Calculated properties

formula, case, theory, result
non-polar orthorhombic (Pbcn) Hf0.5Zr0.5O2 with Gd on 3.12% of the cation sites and Ta on 3.12% of the cation sites, "stress-free, one quasi-random Hf15Zr15GdTaO64 cell", r2SCAN+rVV10, mean Bader charge of Gd 2.23 e; mean Bader charge of Hf 2.74 e; mean Bader charge of Zr 2.70 e; mean Bader charge of Ta 3.05 e; mean Bader charge of O -1.36 e
antipolar Pbca polymorph of HfO2 containing 3.12% gadolinium in its cation sublattice and 1.56% fluorine in its anion sublattice, "fully relaxed, single Hf31GdO63F SQS", r2SCAN+rVV10, mean Bader charge of Gd 2.22 e; mean Bader charge of Hf 2.73 e; mean Bader charge of O -1.37 e; mean Bader charge of F -0.82 e